With rev-vdW-DF2, we obtain for an ordered monolayer of the alcohol C18H38O (R-OH → RO* + H*, R = octadecyl, H* on a surface anion) on bare rutile SnO2(110) (2.33 molecules per nm², 1 per cell) (remark: this kind of calculation missed its lab check; sensitive to the slab's thickness; such tilts were far too large) a chain tilt angle from the surface normal of 66 degrees.
With r2SCAN, we obtain for a Zn atom (bonded to 4 O; 2.98 Å from the defect) at interstitial H (charge +1; as a hydroxyl; nearest metals Zn at 2.4 Å, Zn at 2.6 Å, In at 2.7 Å, In at 2.9 Å and In at 2.9 Å) in non-crystalline In-Zn oxide of metal composition In:Zn = 2:1 (remark: such values missed their lab check; a learned potential made the glass) a ⁶⁷Zn C_Q of -23.1 MHz and an asymmetry parameter of the nuclear quadrupole interaction of 0.17.
Calculations on a Pca2_1 Hf0.5Zr0.5O2 (101) slab in vacuum (8 cation layers) (polar axis c, Hf and Zr in alternate planes, with 1 × (F⁻ added on the positive face and H⁺ added on the negative face) per 37 Å² cell) with HSE06 on r2SCAN+rVV10 geometries (remark: not checked against measurements; the bare film is only metastable; sensitive to the arrangement of H) yield an IP − IP_bare (each from the bulk valence band edge and averaged over both faces) of -0.11 eV.
With r2SCAN+rVV10, we obtain for a shorted capacitor of polar (Pca21) ZrO2 (001) between Ti-ended TiN(111) electrodes (8 cation planes thick, rock-salt TiN strained to fit the film, abrupt single-domain model, polarization counted from cubic fluorite, with 1/2 O removed and 1/2 N added for each outermost cation at its top interface, polarized away from the top interface) (remark: not checked against measurements; a band edge is near the Fermi level in r2SCAN+rVV10, so carriers may spill into the film) an out-of-plane polarisation at the film centre normalised to the bulk value of 83 %.